Computed values

We ran GLLB-SC on InGa2Al3P6 (space group Pm) (+1.5% biaxial strain in the (010) plane, other dimensions held) and found that its calculated band gap is 2.6 eV.
When SiBr3 (space group C2/m) (+1.12% shear strain between [100] and [010]) is calculated with LDA, the calculated band gap is 3.8 eV.
We ran PBE on CsTlPtCl3Br3 (space group R3m) and found that its calculated band gap is 1.6 eV.
We ran optB88-vdW on dolomite-type SrB2SnO6 (space group R-3) and found that its calculated band gap is 3.5 eV.